Calculated properties

zinc-blende ZnS, (001) plane strained biaxially by +2.4%, remaining dimensions unchanged; DFT (PBEsol); E_strained − E_unstrained: 9.196 meV/atom
AlBNP in R3m, +3% shear, axes [1-100] and [0001]; r²SCAN+D3(BJ); E_strained − E_unstrained: 2.898 meV/atom; τ: 2.708 GPa
zinc-blende InP in F-43m, uniaxial [111] strain of -1.5%; PET-MAD-S 1.6 (machine-learned potential); E_strained − E_unstrained: 1.764 meV/atom; uniaxial stress σ (positive in tension): -1.490 GPa
B1 TiC, +1.6% biaxial strain parallel to (110); GFN1-xTB (tight binding); E_strained − E_unstrained: 7.703 meV/atom; mean in-plane stress σ∥ (positive = tensile): 7.477 GPa